Relaxed structures from a DFT study of cleavage through a sheet of Ru on Cu sites in the (111) plane of Cu (Fm-3m); 18.09 Ru per nm² or 1 per primitive cell of the plane, neutral cell, cut between atomic planes 2.06 Å apart

They can include metastable forms, forms that only their symmetry keeps from distorting, and reference structures, such as a clean host or a free molecule. Many lattices were held, and may come from another functional. Learned potentials proposed many of the starting structures, and made any amorphous part.

A slab (6 Cu and 1 Ru atoms), relaxed in r2SCAN with the first atom held:
7
Lattice="2.5267 0 0 1.2634 2.1882 0 0 0 24.9" pbc="T T F"
Cu 1.261 0.728 12.439
Cu 1.261 0.728 6.291
Cu 2.525 1.458 8.335
Cu 3.788 2.187 10.383
Cu 2.525 1.458 14.505
Cu 3.788 2.187 16.576
Ru 1.261 0.728 18.754

A slab (6 Cu and 1 Ru atoms, net moment 0.9 μB), relaxed in r2SCAN with the first atom held:
7
Lattice="2.5267 0 0 1.2634 2.1882 0 0 0 24.9" pbc="T T F"
Cu 1.261 0.728 12.439
Cu 1.261 0.728 6.294
Cu 2.525 1.458 8.338
Cu 3.788 2.187 10.385
Cu 2.525 1.458 14.502
Cu 3.788 2.187 16.571
Ru 1.261 0.728 18.758

A periodic cell of the crystal with a sheet of the guest (6 Cu and 1 Ru atoms), relaxed in r2SCAN with its height free:
7
Lattice="2.5267 0 0 1.2634 2.1882 0 -1.2634 0.7294 14.7284" pbc="T T T"
Cu 1.263 0.729 1.155
Cu 2.527 1.459 3.218
Cu 1.263 2.188 5.282
Cu 1.263 0.729 7.342
Cu 0 1.459 9.406
Cu 1.263 2.188 11.47
Ru 1.263 0.729 13.676
